When an ordered alloy with C substituting for 1 of 8 Al atoms in AlN in P6_3mc (wurtzite structure, neutral Al7CN8 cell of symmetry P3m1, in tension along [0001], other stresses relaxed) is calculated with r2SCAN (remark: run without spin, though a magnetic state lies lower at the highest stress), the transverse strain perpendicular to the loading direction and to [2-1-10] at 8.4% tensile strain is -1.3 %.